{"compound": "(0001) face of beta-Si3N4 carrying 6.0 NH2 and 6.0 NH groups per square nanometer", "system": "etch step (*N)SnF3 + H2O(g) → *NH + SnF3(OH)(g) (H2O breaking the last Sn-N back bond; once the site has reacted with 2 HF; Sn in place of the reacting Si atom; the site also has a dative bond to *NH; the site also has a dative bond to *NH2), cell area 1.50 nm²", "method": "HSE06-D3(BJ)//r²SCAN+rVV10", "remark": "not checked against measurements", "adsorption energy before reaction (negative if bound) [eV]": -0.53, "reaction energy (from the separated reactants to the separated products) [eV]": 1.66, "reaction energy (from the separated reactants to the separated products, at the best site found) [eV]": 1.51, "reaction energy (from the separated reactants to the adsorbed products, before desorption) [eV]": -0.83, "desorption energy of the gaseous product [eV]": 2.48}